First-principles data

An ordered monolayer of the phosphonic acid C6H6F9O3P (R-PO(OH)2 → RPO3H* + H*, R = 1H,1H,2H,2H-perfluorohexyl, H* on a surface anion) on clean (10-10) facet of AlN (3.24 molecules per nm², 1 per cell) was studied in optB88-vdW on rev-vdW-DF2 geometries (remark: not checked against measurements; protons moved, so the layer isn't quite the equation's product), where its SAM formation energy per molecule vs the unfunctionalized surface and gas-phase precursor (negative if exothermic) equals -7.45 eV.

An ordered monolayer of the thiol C6H5F9S (R-SH → RS* + ½ H2, R = 1H,1H,2H,2H-perfluorohexyl) on pristine Ru(0001) (2.27 molecules per nm², 1 per cell) was studied in r2SCAN+rVV10 on rev-vdW-DF2 geometries (remark: not checked against measurements), where its SAM formation energy per molecule vs the unfunctionalized surface and gas-phase precursor (negative if exothermic) equals -2.88 eV and its work function of the surface without the monolayer equals 5.16 eV.

Within rev-vdW-DF2, an ordered monolayer of the phosphonic acid C11H23O3P (R-PO(OH)2 → RPO3H* + H*, R = undec-10-enyl, H* on a surface anion) on clean (10-10) facet of GaN (3.04 molecules per nm², 1 per cell) (remark: not checked against measurements; protons moved, so the layer isn't quite the equation's product) is found to have a SAM formation energy per molecule vs the unfunctionalized surface and gas-phase precursor (negative if exothermic) of -5.83 eV and a grafting energy per unit area from the vapour onto the ungrafted surface (negative = favourable) of -17.7 eV/nm².

Within optB88-vdW on rev-vdW-DF2 geometries, an ordered monolayer of the amine C8H19N (R-NH2 → RNH2*, R = octyl) on clean tetragonal W2N(001) with the β-Mo2N structure (5.46 molecules per nm², 1 per cell) (remark: not checked against measurements; the uncoated surface has a lower, rebuilt form) is found to have a SAM formation energy per molecule vs the unfunctionalized surface and gas-phase precursor (negative if exothermic) of -2.15 eV.

An ordered monolayer of the phosphonic acid C12H24F3O3P (R-PO(OH)2 → RPO3H* + ½ H2, R = 12,12,12-trifluorododecyl) on pristine Co(0001) (3.17 molecules per nm², 1 per cell) was studied in optB88-vdW on rev-vdW-DF2 geometries (remark: not checked against measurements), where its SAM formation energy per molecule vs the unfunctionalized surface and gas-phase precursor (negative if exothermic) equals -3.09 eV.

Within rev-vdW-DF2, an ordered monolayer of the phosphonic acid C12H24F3O3P (R-PO(OH)2 → RPO3H* + ½ H2, R = 12,12,12-trifluorododecyl) on pristine Cu(100) (3.94 molecules per nm², 1 per cell) (remark: not checked against measurements) is found to have a SAM formation energy per molecule vs the unfunctionalized surface and gas-phase precursor (negative if exothermic) of -2.62 eV, a grafting energy per unit area from the vapour onto the ungrafted surface (negative = favourable) of -10.3 eV/nm² and a work function of the surface without the monolayer of 4.82 eV.

Within rev-vdW-DF2, an ordered monolayer of the carboxylic acid C13H26O2 (R-COOH → RCOO* + H*, R = dodecyl, H* on a surface anion) on pristine (110) surface of rutile SnO2 (4.66 molecules per nm², 2 per cell) (remark: not checked against measurements; sensitive to the slab's thickness; not every molecule is bonded to the surface; protons moved, so the layer isn't quite the equation's product) is found to have a SAM formation energy per molecule vs the unfunctionalized surface and gas-phase precursor (negative if exothermic) of -2.74 eV and a grafting energy per unit area from the vapour onto the ungrafted surface (negative = favourable) of -12.8 eV/nm².

An ordered monolayer of the sulfonic acid C10H5F17O3S (R-SO3H → RSO3* + H*, R = 1H,1H,2H,2H-perfluorodecyl, H* on a surface anion) on pristine (110) surface of rutile GeO2 (3.74 molecules per nm², 2 per cell) was studied in optB88-vdW on rev-vdW-DF2 geometries (remark: not checked against measurements; sensitive to the slab's thickness), where its SAM formation energy per molecule vs the unfunctionalized surface and gas-phase precursor (negative if exothermic) equals -3.19 eV.

An ordered monolayer of the carboxylic acid C7H5F9O2 (R-COOH → RCOO* + H*, R = 1H,1H,2H,2H-perfluorohexyl, H* on a surface anion) on clean monoclinic HfO2(001) (2.53 molecules per nm², 2 per cell) was studied in rev-vdW-DF2 (remark: not checked against measurements; the surface may rebuild to a lower form; includes a rearrangement of the surface), where its SAM formation energy per molecule vs the unfunctionalized surface and gas-phase precursor (negative if exothermic) equals -3.09 eV and its grafting energy per unit area from the vapour onto the ungrafted surface (negative = favourable) equals -7.8 eV/nm².

An ordered monolayer of the amine C12H27N (R-NH2 → RNH2*, R = dodecyl) on bare Ir(111) (3.93 molecules per nm², 1 per cell) was studied in rev-vdW-DF2 (remark: not checked against measurements; a thicker slab probably binds a little more strongly), where its SAM formation energy per molecule vs the unfunctionalized surface and gas-phase precursor (negative if exothermic) equals -2.14 eV and its grafting energy per unit area from the vapour onto the ungrafted surface (negative = favourable) equals -8.4 eV/nm².

Within optB88-vdW on rev-vdW-DF2 geometries, an ordered monolayer of the thiol C4H10S (R-SH → RS* + ½ H2, R = butyl) on pristine Re(0001) (5.08 molecules per nm², 1 per cell) (remark: not checked against measurements) is found to have a SAM formation energy per molecule vs the unfunctionalized surface and gas-phase precursor (negative if exothermic) of -2.26 eV.

An ordered monolayer of the phosphonic acid C2H7O3P (R-PO(OH)2 → RPO3H* + ½ H2, R = ethyl) on pristine Ta(110) (5.21 molecules per nm², 2 per cell) was studied in BEEF-vdW on rev-vdW-DF2 geometries (remark: not checked against measurements), where its SAM formation energy per molecule vs the unfunctionalized surface and gas-phase precursor (negative if exothermic) equals -2.44 eV and its work function of the surface without the monolayer equals 5.00 eV.

An ordered monolayer of the carboxylic acid C7H5F9O2 (R-COOH → RCOO* + H*, R = 1H,1H,2H,2H-perfluorohexyl, H* on a surface anion) on pristine (110) surface of rutile TiO2 (2.09 molecules per nm², 2 per cell) was studied in optB88-vdW on rev-vdW-DF2 geometries (remark: not checked against measurements; sensitive to the slab's thickness), where its SAM formation energy per molecule vs the unfunctionalized surface and gas-phase precursor (negative if exothermic) equals -2.64 eV.

Within rev-vdW-DF2, an ordered monolayer of the phosphonic acid C12H27O3P (R-PO(OH)2 → RPO3H* + H*, R = dodecyl, H* on a surface anion) on clean (110) facet of RuO2 (3.4 molecules per nm², 2 per cell) (remark: not checked against measurements; r2SCAN+rVV10's magnetism here may be an artefact; a proton has passed between the heads, so the equation gives their average form; without spin, though the layer may be magnetic) is found to have a SAM formation energy per molecule vs the unfunctionalized surface and gas-phase precursor (negative if exothermic) of -3.92 eV and a grafting energy per unit area from the vapour onto the ungrafted surface (negative = favourable) of -13.3 eV/nm².

Within r2SCAN+rVV10 on rev-vdW-DF2 geometries, an ordered monolayer of the carboxylic acid C7HF5O2 (R-COOH → RCOO* + ½ H2, R = pentafluorophenyl) on clean (110) facet of RuAl (3.99 molecules per nm², 2 per cell) (remark: not checked against measurements; r2SCAN+rVV10's magnetism here may be an artefact) is found to have a SAM formation energy per molecule vs the unfunctionalized surface and gas-phase precursor (negative if exothermic) of -1.95 eV and a work function of the surface without the monolayer of 4.82 eV.

An ordered monolayer of the thiol C6H5F9S (R-SH → RS* + H*, R = 1H,1H,2H,2H-perfluorohexyl, H* on a surface anion) on bare wurtzite ZnO(10-10) (2.39 molecules per nm², 2 per cell) was studied in rev-vdW-DF2 (remark: not checked against measurements), where its SAM formation energy per molecule vs the unfunctionalized surface and gas-phase precursor (negative if exothermic) equals -2.37 eV and its grafting energy per unit area from the vapour onto the ungrafted surface (negative = favourable) equals -5.7 eV/nm².